Computed values

crystal; symmetry; system; expt.; functional; remark; result
tantalum disulfide (TaS2); -; nanosheet, +1.5% biaxial strain in its plane; -; WC; -; wavenumber of the lowest-lying optical phonon at the Brillouin zone centre (negative if imaginary) 216.7 cm-1
Sr2ZnP2 (strontium zinc phosphide); No. 72; -; -; GGA-PBE; -; "unit-cell parameter a 6.514 Å; lattice parameter b 12.53 Å; lattice parameter c 6.229 Å; calculated density 3.954 g/cm³; average distance from each atom to its closest neighbor 2.737 Å"
ordered Cd0.2Zn0.8Se; No. 160; -; -; SevenNet-l3i5+D3(BJ) (machine-learned potential); -; ΔEf -0.63 eV atom⁻¹
C49 titanium disilicide; -; +1.5% biaxial strain in the (001) plane, other dimensions held; unstrained TiSi2 (C49, Cmcm): band gap = 0 eV (metallic, no gap); GGA-PBEsol; -; calculated band gap Eg 0.00 eV
BaSrMo2O6 (barium strontium molybdenum oxide); No. 123; +2% biaxial strain in the (110) plane, other dimensions held; -; GGA-PBEsol; -; "average distance from each atom to its closest neighbor 2.176 Å; minimum distance from O to its nearest neighbors 1.998 Å; longest O–X distance (X = first-shell neighbor) 2.067 Å"
ordered Hf0.5Ti0.5Si; No. 65; -; -; GGA-PBEsol; doubtful; DOS within ~0.2 eV of EF 0.459 states/eV per atom
HfNbSe4 (hafnium niobium selenide); -; nanosheet, +1% uniaxial strain in its plane, at right angles to a shortest lattice vector; -; GGA-PBEsol; -; transverse in-plane strain ε_trans -0.169 %
BaTaSbO6; No. 216; on the lattice of SrTaSbO6; -; LAK; -; calculated band gap Eg 3.83 eV
ordered In0.5Ga0.5As; No. 8; Cm order with 39% unlike pairs; -; GGA-PBE; doubtful: it includes the strain energy of another functional's geometry; total energy minus that of the Cm configuration in which 56% of pairs are unlike 2.359 meV per atom
Au-Cu-Sn compound Au3Cu3Sn2; No. 166; -; -; GGA-PBEsol; -; calculated band gap Eg 0.00 eV
LiSe (lithium selenide); No. 194; -; -; PET-OMAD-S+D3(BJ) (machine-learned potential); -; average volume per atom 17.4 Å3/atom
tetragonal LaVO4; I41/amd; +3% biaxial strain in the (100) plane; -; PET-OMat-S (machine-learned potential); -; "E_strain 20.08 meV per atom; average of the two in-plane principal stresses (tension taken as positive) 6.349 GPa"
InAlSb2; P3m1; -0.75% uniaxial strain along [11-20]; -; PET-MAD-S 1.6 (machine-learned potential); -; wavenumber of the lowest-lying optical phonon at the Brillouin zone centre (negative if imaginary) 40.48 cm-1
V10Ge3Si3; P-62m; -; -; AM05; -; DOS within ~0.4 eV of EF 0.836 states/eV per atom
Sn4Ge2HfSiO16; No. 69; -; -; r²SCAN; -; "unit-cell parameter a 6.152 Å; lattice parameter b 12.91 Å; lattice parameter c 13.17 Å; calculated density 6.871 g/cm³; average distance from each atom to its closest neighbor 1.928 Å; minimum distance from Ge to its nearest neighbors 1.886 Å"
InGa2AlO6 (indium gallium aluminum oxide); No. 146; R3 order with 42% unlike pairs; -; MACE-MPA-0 (machine-learned potential); -; total energy minus that of the R3 configuration in which 100% of pairs are unlike 6.915 meV per atom